Formula  Symmetry  System  Functional  Remark  Density of electronic states g(E) within roughly 0.4 eV on either side of the Fermi level [states/eV per atom]
Ti5Sn3  P63/mcm  Cd substituting for Sn, 1 in 12  r2SCAN+SOC  -  0.840
YbRu2Si2  I4/mmm  neutral Ru vacancy, 25-atom cell  BEEF-vdW  doubtful  0.445
monoclinic Ca<sub>2</sub>Pt<sub>2</sub>GaSn<sub>3</sub>  Cm, #8  Ga<sub>Pt</sub><sup>×</sup> (next to 3 Ca, 2 Ga and 4 Sn), 32-atom simulation cell  r2SCAN  -  0.298
rhombohedral RhCo<sub>2</sub>Al<sub>4</sub>  R-3m, #166  Al<sub>i</sub><sup>×</sup>, 28-atom simulation cell  HISS  -  0.209